First-principles data

gaseous hafnium tetrafluoride (HfF4), Hf atom (bonded to 4 F), one molecule in free space; r2SCAN+rVV10; r(Hf-F): 1.89 Å